Calculated properties

Crystal & Symmetry & Case & Functional & Calculated smallest direct gap [eV] \\
\hline
GaAl$_2$B$_2$N$_5$ & #160 & -1.5% (0001) biaxial strain & HSE06 & 4.983 \\